According to PBEsol, orthorhombic Fe2Sc3Si3 (space group Cmcm, No. 63) has a net spin moment of 0.0 μ_B/atom. According to PBE0, InF3 (space group R-3c) has a net spin moment of 0.0 μ_B/atom.